r2SCAN run on Hf3SiC2 (P6_3/mmc) finished: heat of formation = -0.95 eV per atom
PBEsol run on tetragonal BaFe2As2 (I4/mmm) finished: heat of formation = -0.60 eV per atom
r2SCAN+rVV10 run on Cr6Se2S7 (Pca21) finished: bulk modulus K = 106 GPa
r2SCAN run on Sc2Ag3Ge3 (Pm) finished: density = 6.96 g/cm^3, energy relative to the most stable decomposition products = 47 meV/atom, crystal binding energy relative to isolated atoms = 3.94 eV per atom, DOS at the Fermi level = 0.20 per eV per atom
r2SCAN+U run on Ni2NbO5 (P-1) finished: theoretical band-gap energy = 1.05 eV
r2SCAN+rVV10 run on AlTiS3 (I41/amd) (remark: the magnetic order is undecided) finished: maximum local moment m_max = 0.70 μB, saturation magnetization = 0.00 T, magnitude of the spin polarization at the Fermi level = 0.00 %, energy advantage of parallel spin alignment over the best alternative arrangement = -4 meV per magnetic atom
r2SCAN run on Ta6ReAu (Pm-3), (211)-oriented surface finished: work function = 4.06 eV
r2SCAN+U run on HgNi6O7 (P-3m1) finished: theoretical band-gap energy = 0.98 eV